DFT results

Within HSE03, BaCaSn (001) (space group Pnma, #62) (9.6 Å thick) (remark: doubtful: it includes the strain energy of another functional's geometry) is found to have an E_surf of 0.55 J/m^2. Hg3ZnSe2Te2 (11-20) (space group R3m, #160) (11.0 Å thick) was studied in r²SCAN, where its E_surf equals 0.10 J/m^2. RuRh2Pt (100) (space group I4/mmm, #139) (3.8 Å thick) was studied in r²SCAN, where its E_surf equals 2.66 J/m^2. AgCuAl3 (110) (space group I4mm, #107) (7.9 Å thick) was studied in PBEsol+D3(BJ) (remark: doubtful: it includes the strain energy of another functional's geometry), where its E_surf equals 1.81 J/m^2. Sc4ZrNi5 (110) (space group P4/mmm, #123) (8.8 Å thick) was studied in optPBE-vdW (remark: doubtful: it includes the strain energy of another functional's geometry), where its E_surf equals 1.39 J/m^2. The (111) surface of Mg3Ga (space group Pm-3m) (5.0 Å film) was studied in PBEsol, where its E_surf equals 0.65 J/m^2. Within PET-MAD-S 1.6 (machine-learned potential), ZrNb2Mo2 (001) (space group Cmcm, #63) (7.0 Å thick) is found to have an E_surf of 2.35 J/m^2. Within SCAN+rVV10, IrB (100) (space group Pnma, #62) (11.5 Å thick) (remark: doubtful: it includes the strain energy of another functional's geometry) is found to have an E_surf of 1.45 J/m^2. Within optB86b-vdW, Nb2Al3 (100) (space group C2/m, #12) (10.4 Å thick) (remark: doubtful: it includes the strain energy of another functional's geometry) is found to have an E_surf of 2.00 J/m^2. Within MACE-MPA-0+D3(BJ) (machine-learned potential), SnGeO4 (001) (space group Pmmm, #47) (9.8 Å thick) is found to have an E_surf of 1.34 J/m^2. Within HISS, Ti4CoAl3 (010) (space group Cm, #8) (7.5 Å thick) (remark: doubtful: it includes the strain energy of another functional's geometry) is found to have an E_surf of 2.06 J/m^2. Mg3Y3Ir2Au (10-10) (space group P-62m, #189) (19.1 Å thick) was studied in optB88-vdW (remark: doubtful: it includes the strain energy of another functional's geometry), where its E_surf equals 1.29 J/m^2. Ba2Pt6GeAs (11-20) (space group R-3m, #166) (13.4 Å thick) was studied in HSE06 (remark: doubtful: it includes the strain energy of another functional's geometry), where its E_surf equals 0.83 J/m^2. Within LDA, MoRh2Co (100) (space group I4/mmm, #139) (7.5 Å thick) (remark: doubtful: it includes the strain energy of another functional's geometry) is found to have an E_surf of 3.40 J/m^2. Sr2MgZnBi4 (100) (space group I-4m2, #119) (4.5 Å thick) was studied in r2SCAN+SOC (remark: doubtful: it includes the strain energy of another functional's geometry), where its E_surf equals 0.43 J/m^2. NiVO4 (110) (space group C2/c, #15) (4.5 Å thick) was studied in r²SCAN, where its E_surf equals 0.44 J/m^2. NaAlI4 (100) (space group I-4, #82) (7.1 Å thick) was studied in r²SCAN, where its E_surf equals 0.03 J/m^2. Within HSE06, LiGaSi (110) (space group F-43m, #216) (16.4 Å thick) (remark: doubtful: it includes the strain energy of another functional's geometry) is found to have an E_surf of 0.91 J/m^2. Within r2SCAN+SOC, the (10-10) surface of Mg3Y3Au2Ga (space group P-62m) (19.7 Å film) (remark: doubtful: it includes the strain energy of another functional's geometry) is found to have an E_surf of 1.34 J/m^2. The (110) surface of CaAg2TeSe4 (space group Imma) (5.7 Å film) was studied in PET-OMAD-S (machine-learned potential), where its E_surf equals 0.25 J/m^2. Within optB88-vdW, WPt2Ni2 (100) (space group C2/m, #12) (9.0 Å thick) (remark: doubtful: it includes the strain energy of another functional's geometry) is found to have an E_surf of 3.09 J/m^2. GaAl5 (11-20) (space group P-6m2, #187) (5.7 Å thick) was studied in MS0 (remark: doubtful: it includes the strain energy of another functional's geometry), where its E_surf equals 0.93 J/m^2. NiBiTe (11-20) (space group P3m1, #156) (12.0 Å thick) was studied in SevenNet-l3i5 (machine-learned potential), where its E_surf equals 0.46 J/m^2. NbAlC (110) (space group P4/nmm, #129) (11.1 Å thick) was studied in HSE06 (remark: doubtful: it includes the strain energy of another functional's geometry), where its E_surf equals 1.27 J/m^2.